Calculated properties

PBEsol gives a neutral Au vacancy (site 6 of 7) in Au13Cu3 (space group Amm2) (32-atom cell) a density of states within about 0.4 eV of the Fermi energy of 0.288 states/eV per atom. HSE06 predicts that a (110) slab of orthorhombic MgHf<sub>3</sub>N (space group Cmcm) (thickness t = 12.5 Å) has a density of states within about 0.2 eV of the Fermi energy of 0.541 states/eV per atom. HSE06 gives a (100) slab of tetragonal YCuBC (space group P4/nmm) (thickness t = 3.5 Å) a calculated band-gap energy of 0.00 eV. r2SCAN+D3(BJ) predicts that triclinic ordered TiPtS<sub>3</sub>Te<sub>0.5</sub>Se<sub>0.5</sub> (space group P1) (remark: doubtful: the gap is so narrow that the bands may be inverted) has an orientationally averaged effective hole mass (harmonic average) of 0.642 m₀. HISS+SOC gives the (100) surface of Ta2Nb (space group I4/mmm) (11.5 Å film) (remark: doubtful: it includes the strain energy of another functional's geometry) a surface energy of 2.66 J/m². r2SCAN+D3(BJ) gives Ga2TeSe (space group C2/m) a unit cell dimension a of 33.92 Å, a unit-cell parameter b of 3.924 Å, a cell length c of 6.762 Å, a calculated density of 5.188 g/cm3, a mean distance to the closest neighbouring atom of 2.488 Å and a lattice angle β of the conventional cell of 100.2 °. PET-OMat-S (machine-learned potential) predicts that Ti replacing Sc (Ti<sub>Sc</sub>) (site 2 of 2) in rhombohedral Sc<sub>2</sub>CdSnO<sub>6</sub> (space group R3) (substituted fraction x = 1/8) has a substitution energy of 1.25 eV. PBEsol predicts that Zn replacing Al (Zn<sub>Al</sub>) in orthorhombic ordered Sc<sub>0.5</sub>In<sub>0.25</sub>Al<sub>0.25</sub>N (space group Cmmm) (substituted fraction x = 1/6) has a substitution energy of 3.53 eV. r2SCAN+rVV10 gives Sr replacing Ba (Sr<sub>Ba</sub>) in monoclinic BaV<sub>3</sub>O<sub>8</sub> (space group P2<sub>1</sub>/m) (substituted fraction x = 1/4) (remark: doubtful: it includes the strain energy of another functional's geometry) a substitution energy of 0.57 eV. HSEsol predicts that hexagonal La<sub>2</sub>RhAs<sub>2</sub> (space group P6<sub>3</sub>/mmc) has a density of states within about 0.4 eV of the Fermi energy of 0.451 states/eV per atom. HSE06 predicts that a film with its surfaces parallel to the (010) planes of In<sub>5</sub>Ge (t ≈ 8 Å, outermost In atoms replaced with Sn) has a calculated band-gap energy of 0.00 eV. HSE06 predicts that tetragonal La<sub>5</sub>Ag<sub>3</sub> (space group P4/mmm) has a calculated band-gap energy of 0.00 eV. r2SCAN+SOC predicts that the neutral Y self-interstitial (Y<sub>i</sub>) in rhombohedral Y<sub>8</sub>SbAs<sub>3</sub>Te<sub>4</sub> (space group R-3m) (simulation box of 32 atoms) has a density of states within about 0.4 eV of the Fermi energy of 0.455 states/eV per atom. N12 predicts that AlB2-type yttrium disilicide has a density of states within about 0.4 eV of the Fermi energy of 0.531 states/eV per atom. HSE06 predicts that a (11-20) slab of trigonal ordered LiNbSe<sub>1.5</sub>S<sub>0.5</sub> (space group P3m1) (thickness t = 6.9 Å) has a calculated direct gap E<sub>g</sub>,dir of 0.331 eV. PET-OMat-S (machine-learned potential) gives the (0001) surface of Au2Sb (space group P63/mmc) (8.6 Å film) a surface energy of 0.94 J/m². HISS gives a (11-20) slab of hexagonal LaRu (space group P6<sub>3</sub>/mmc) (thickness t = 7.3 Å) an electron work function of 3.17 eV. PBEsol predicts that a (001) slab of orthorhombic ordered Hf<sub>0.5</sub>Ti<sub>0.5</sub>SiO<sub>4</sub> (space group Immm) (thickness t = 9.6 Å) has an EA of 6.23 eV. r²SCAN gives Zr substituting for Lu in LuCo3B2 (space group P6/mmm) (1 in 6) a substitution energy of -0.30 eV. MS-B86bl predicts that a (110) slab of tetragonal Sc<sub>4</sub>HfRu (space group P4/mmm) (thickness t = 6.8 Å) has an electron work function of 3.33 eV. HSE06 predicts that Rb2OsO2F4 (space group C2/m) has a calculated density of 5.029 g/cm3 and a lattice angle β of the conventional cell of 91.81 °. HSE06 predicts that orthorhombic LaLuRh5B4 (space group #42) has a density of states within about 0.4 eV of the Fermi energy of 0.243 states/eV per atom. r²SCAN gives neutral interstitial O (O<sub>i</sub>) in orthorhombic CoPt<sub>5</sub> (space group Amm2) (36-atom host supercell, Co-rich regime) a defect formation energy of 1.86 eV. HSE06 predicts that a neutral In-on-Al antisite (In<sub>Al</sub>) (site 1 of 2) in monoclinic ordered In<sub>0.6</sub>Al<sub>0.4</sub>Sb (space group Cm) (simulation box of 30 atoms) has a calculated largest gap near E<sub>F</sub> of 0.889 eV and a calculated HOMO-LUMO energy gap ΔE<sub>HL</sub> of 0.889 eV. r2SCAN+D3(BJ) gives a (110) slab of L-Mg<sub>2</sub>NF (thickness t = 8.9 Å) an EA of 2.95 eV. PBEsol predicts that As substituting for Se (site 2 of 7) in Be3Cd2Zn2Se7 (space group Cm) (1 in 21) has a calculated largest gap near E<sub>F</sub> of 1.316 eV and a calculated HOMO-LUMO energy gap ΔE<sub>HL</sub> of 0.000 eV. rVV10 predicts that a nanosheet of orthorhombic ScInTe<sub>3</sub> (space group Cmc2<sub>1</sub>) (thickness of 2 layers) has a cleavage energy of 0.35 J/m². rev-vdW-DF2 predicts that Cd replacing Ga (Cd<sub>Ga</sub>) (site 3 of 6) in trigonal Ga<sub>6</sub>TeSe<sub>2</sub>S<sub>3</sub> (space group P3m1) (substituted fraction x = 1/18) has a calculated largest gap near E<sub>F</sub> of 0.281 eV and a calculated HOMO-LUMO energy gap ΔE<sub>HL</sub> of 0.000 eV. WC gives a neutral missing Al atom (v<sub>Al</sub>) (site 2 of 2) in orthorhombic In<sub>2</sub>GaAl<sub>3</sub>Sb<sub>6</sub> (space group Pmm2) (48-atom cell, chemical potentials of the pure elements) (remark: doubtful: it includes the strain energy of another functional's geometry) a defect formation energy of 2.18 eV. optB88-vdW gives Ca replacing Sr (Ca<sub>Sr</sub>) (5-fold site) in hexagonal Sr<sub>5</sub>InGa<sub>5</sub> (space group P-6m2) (substituted fraction x = 1/15) a density of states within about 0.4 eV of the Fermi energy of 0.548 states/eV per atom. HSE06 predicts that Mg replacing Ag (Mg<sub>Ag</sub>) in cubic ScAgZn<sub>2</sub> (space group F-43m) (substituted fraction x = 1/8) has a substitution energy of 0.36 eV. rVV10 gives P replacing In (P<sub>In</sub>) in Bi2Te3-type diindium tritelluride (substituted fraction x = 1/14) (remark: doubtful: it relaxed to a cell whose proportions differ from the given one's by over 8%) a density of states within about 0.4 eV of the Fermi energy of 0.382 states/eV per atom.